Computed values

orthorhombic CoPt2Ni [No. 47], (110)-oriented surface, 8.6 Å film by DFT (PBEsol) -> mean distance to the nearest neighbour 2.557 Å, distance between the film's outermost nuclei 6.441 Å, shortest distance between two atoms 2.508 Å